Computed values

the reaction Ni(CH2CHCH2)(Cp)* → Ni(cyclo[CCHCHCHCH])(CH2CHCH2)* + H* on Ni-terminated δ-Ni2Si(100) (axes b < a < c) precovered with 7.6 H per nm², 1.05 nm² cell by rev-vdW-DF2 (remark: this method missed its lab check on clean surfaces' barriers; the layer rearranges into a higher form than its reference, and a lower one may exist; DFT didn't follow the whole path) => energy of the transition state relative to the gas-phase reactant -0.61 eV
acid hydrolysis of the Ge–O bond in the GeO2 cluster model Ge(OH)3-OGe(OH)3 by aqueous H3O⁺, 6 additional explicit water molecules, 1 M etchant, associative mechanism by B3LYP-D4/C-PCM (remark: this method missed its lab check; probably too high, as the hydronium must stay beside the bond) => Gibbs energy rise at 25 °C (between the two points that set ωB97M-V's barrier) 33.4 kJ/mol
amorphous InGaO_x (In/Ga = 1/2), O atom (neighbours Ga at 1.82 Å (which has 4 O), Ga at 1.85 Å (4 O), In at 2.16 Å (6 O); 3.89 Å from the defect) at an O vacancy (charge +2; the missing O was bonded to 1 In and 2 Ga; nearest metals Ga at 2.1 Å, Ga at 2.2 Å, In at 2.9 Å, In at 3.3 Å and Ga at 3.4 Å) by HSE06 on r2SCAN geometries (remark: such values missed their lab check; a learned potential made the glass) => quadrupole coupling C_Q of ¹⁷O 6.18 MHz, field-gradient asymmetry η 0.33
dangling bond of Si3≡Si• type near the Si(001)/HfO2 interface, 0.7 Å into the Si from interface 2, the lower (001) face of Si against HfO2, total charge 0, reaction: Si-H + H′2 → Si-H′ + HH′ by HSE06 + transition-state theory with a kT/h prefactor (remark: one path at one site in one model; this method missed its lab check) => log10 of the zero-point-corrected forward rate per second (at 125 °C) -8.8, log10 of the zero-point-corrected forward rate per second (at 400 °C) 0.3, log10 of the zero-point-corrected reverse rate per second (at 125 °C) -3.7, log10 of the zero-point-corrected reverse rate per second (at 400 °C) 3.3
α-cristobalite SiO2(101) with 4.9 single silanols per nm², Cl atom (in Cl2H2NV; bonded to V; one of 2 alike) of the adsorbed product of the step O-VCl3* + NH3 → O-VCl2(NH2)* + HCl (earlier: VCl4 binds at O-H and loses Cl as HCl), coverage 0.61 per nm² by PBEsol ΔSCF on r2SCAN+rVV10 geometries (remark: not checked against measurements; the product may have lower forms) => core-level Cl 2p3/2 binding-energy shift (relative to Cl bonded to H in gaseous HCl) -2.50 eV
non-crystalline In–Ga–Zn oxide with [In]:[Ga]:[Zn] = 5:1:6, O atom (bonded to 4 In; 3.52 Å from the defect) at interstitial H (charge -1; as H on metal; nearest metals Zn at 1.6 Å, In at 2.6 Å, Zn at 2.7 Å, Ga at 3.1 Å and Zn at 3.1 Å) by HSE06 on r2SCAN geometries (remark: such values missed their lab check; a learned potential made the glass; usually not the lowest form at this charge; includes a lasting rearrangement of the glass) => quadrupole coupling C_Q of ¹⁷O -3.27 MHz
surface reaction Ni(CH2CHCH2)2* + H* → Ni(CH2CHCH2)* + CH3CHCH2* on NiSi(010) (setting b < a < c) with a mixed Ni/Si surface termination by harmonic transition-state theory on RPBE//rev-vdW-DF2 (remark: a much lower path may exist; only an estimate, as no saddle converged) => log10 of the forward rate constant in s⁻¹ (200 °C, per site at unit coverages) -5.5, log10 of the forward rate constant in s⁻¹ (300 °C, per site at unit coverages) -2.1, log10 of the forward rate constant in s⁻¹ (400 °C, per site at unit coverages) 0.3, log10 of the backward rate constant in s⁻¹ (300 °C, per site at unit coverages) -15.3
Ru(CO) adsorbed on Ru(10-15) with an O precoverage of 11.8 nm⁻², 1.35 nm² surface supercell by rev-vdW-DF2 (remark: this method missed its lab check on clean surfaces; the layer rearranges into a higher form than its reference, and a lower one may exist; the search may have missed a lower arrangement of the layer) => formation energy (against Ru(s), CH4(g), H2O(g) and H2(g)) 1.51 eV, change in adsorption energy from the clean surface (positive if weaker) 0.44 eV